Computed values

* polar orthorhombic Hf0.5Zr0.5O2 with Ge substituting for 6.25% of the cations, (001) film at +1% biaxial strain, one quasi-random Hf15Zr15Ge2O64 cell, lowest unconstrained path found for polarization reversal in 32 formula units: r2SCAN+rVV10 (remark: not checked against measurements; the path passes a structure below both polar states) ΔEsw (switching barrier) 10.3 meV per formula unit
* hafnium-doped wurtzite GaN (6.25% of the cation sites) with 2.08% compensating cation vacancies, stress-free, one quasi-random Ga44Hf3N48 cell, uniform polarization reversal through the layered hexagonal structure: HSE06 on r2SCAN+rVV10 geometries (remark: not checked against measurements) ΔEsw (switching barrier) 382.2 meV per formula unit
* wurtzite Al0.67Sc0.33N carrying Be on the cation sublattice at 4.17% site occupancy and O on the anion sublattice at 4.17% site occupancy, stress-free, one quasi-random Al30Sc16Be2N46O2 cell, lowest unconstrained path found for polarization reversal in 48 formula units: LDA (remark: not checked against measurements) ΔEsw (switching barrier) 55.2 meV per formula unit
* polar orthorhombic (Pca21) ZrO2 with Sc on 6.25% of the cation sites and compensating vacancies on 1.56% of the O sites, stress-free, one quasi-random Zr30Sc2O63 cell, uniform polarization reversal with oxygen crossing the cation planes, through Pbcm: PBEsol (remark: not checked against measurements) ΔEsw (switching barrier) 135.2 meV per formula unit, energy difference between the reversed and initial states at fixed dopant positions 1.5 meV per formula unit, half the switched polarization along c 66.2 μC/cm²
* polar orthorhombic (Pca21) HfO2 with Al on 3.12% of the cation sites and Ta on 3.12% of the cation sites, stress-free, one quasi-random Hf30AlTaO64 cell, lowest unconstrained path found for polarization reversal in 32 formula units: PBEsol (remark: not checked against measurements) ΔEsw (switching barrier) 58.5 meV per formula unit
* wurtzite AlN with Be on 4.17% of the cation sites and Hf on 4.17% of the cation sites, stress-free, one quasi-random Al44Be2Hf2N48 cell, lowest unconstrained path found for polarization reversal in 48 formula units: LDA (remark: not checked against measurements) ΔEsw (switching barrier) 84.6 meV per formula unit
* wurtzite Al0.83Sc0.17N with 4.17% Y on the cation sublattice, stress-free, one quasi-random Al38Sc8Y2N48 cell, uniform polarization reversal through the layered hexagonal structure: HSE06 on r2SCAN+rVV10 geometries (remark: not checked against measurements) ΔEsw (switching barrier) 156.4 meV per formula unit
* Pca2₁ ZrO2 with Y on 3.12% and Ta on 3.12% of the cation sites, stress-free, one quasi-random Zr30YTaO64 cell, uniform polarization reversal through the tetragonal structure: r2SCAN (remark: not checked against measurements) ΔEsw (switching barrier) 37.6 meV per formula unit, energy difference between the reversed and initial states at fixed dopant positions -1.8 meV per formula unit, half the switched polarization along c 51.2 μC/cm²